Computed values

[hybrid DFT (HSE06)] Cd2GeO4 [I-42d]: calculated lowest direct band-gap energy E_dir = 2.700 eV
[r2SCAN+rVV10] hexagonal InNi3: net magnetic moment μ = 0.21 Bohr magnetons per atom